YbPtAl intermetallic (#62) by DFT (r2SCAN) -> elastic shear modulus 36.8 GPa, elastic modulus 98.8 GPa, Poisson's coefficient ν 0.34, crystal density 11.3 g/cc, hydrostatic bulk modulus 105 GPa, elastic anisotropy (universal index) 0.52
AcMgPbI (actinium magnesium lead iodide) (#166) by r2SCAN shifted to the HSE06 gap+SOC -> n∞ 3.29, optical dielectric constant 10.8, n at 589 nm 4.41, long-wavelength birefringence 0.178, Δn(589 nm) 0.527, direct absorption edge (α = 1 μm⁻¹) 1.20 eV
Sr6Co(CN2)2N3 (#18) by DFT (r2SCAN) -> conduction-band density-of-states effective mass 1.1 m₀, effective DOS Nc (T = 300 K) 2.9e+19 cm^-3, energy difference from the first conduction band to the next with the same spin 0.04 eV, mh* 3.7 m₀, hole DOS effective mass 6.5 m₀, Nv at 300 K 4.1e+20 cm^-3
La2Cu3InSn4 (P-4m2) by DFT (r2SCAN) -> occupation n_5d per La atom 2.2, band center ε_5d − EF of occupied La states -2.65 eV, occupation n_4f per La atom 0.2, band center ε_4f − EF of occupied La states -1.65 eV, occupation n_3d per Cu atom 9.7, band center ε_3d − EF of occupied Cu states -3.51 eV